Calculated properties

| crystal | symmetry | method | result |
|---|---|---|---|
| RuSrO3 | P63mc | r2SCAN+SOC | m_orb(Ru) for M ∥ c 0.006 μ_B; μ_orb of Ru (spins ∥ a) 0.010 μ_B |
| Pt6VHf | P4/mmm | r2SCAN+SOC | m_orb(V) for M ∥ c 0.040 μ_B; μ_orb of V (spins ∥ a) 0.011 μ_B |
| HfMnN2 | I41/amd | r2SCAN+SOC | m_orb(Mn) for M ∥ c 0.002 μ_B; m_orb(Hf) for M ∥ c -0.010 μ_B; m_orb(N) for M ∥ c 0.002 μ_B; μ_orb of Mn (spins ∥ a) 0.004 μ_B; μ_orb of Hf (spins ∥ a) -0.004 μ_B; μ_orb of N (spins ∥ a) 0.000 μ_B |
| Ti2CrSe6 | C2/m | r2SCAN+SOC | orbital moment μL of Cr for b-axis magnetisation 0.005 μ_B; chromium orbital moment m_orb for the [0.20 0 1] spin direction 0.007 μ_B |